clean, distorted cubic TaN(100) surface, surface N atom (bonded to 4 Ta, and to C of the adsorbate; 0.5 Å above the adsorbate-free surface's top heavy atom) beside reacted hexafluorobutadiene (split into C4F2 (on N and Ta) and 4 × F (on Ta)), at a coverage of 0.65/nm² / r²SCAN+rVV10 (remark: the thin slab distorts; the surface is metastable, as it has a lower form; other products may be lower) / shortest N–Ta bond length: 2.21 angstrom / distance from N to its farthest bonded Ta neighbor: 2.38 angstrom / bond length between surface N and adsorbate C: 1.41 angstrom